Computed values

crystal  symmetry  theory  remark  energy of mixing from Ti2N2O and Zr2N2O in the C2/m structure [meV/atom]
Zr3TiN4O2  Cm  LDA  doubtful: it includes the strain energy of another functional's geometry  -10.93